DFT results

Compound	Symmetry	Method	Elastic stiffness constant C44 [GPa]	Voigt-Reuss-Hill Poisson ratio ν_VRH	Polycrystalline longitudinal elastic wave velocity v_l [km s⁻¹]	Aggregate shear-wave velocity V_S [km s⁻¹]	θ_D from the mean sound velocity [K]
Mo2GeSi3	P4mm	MACE-MPA-0 (machine-learned potential)	144.8	0.207	7.909	4.808	656.4